Q: What does r2SCAN meta-GGA give for InLiSiO4 olivine(101) surface?
A: The E_vac − E_VBM is 6.13 eV.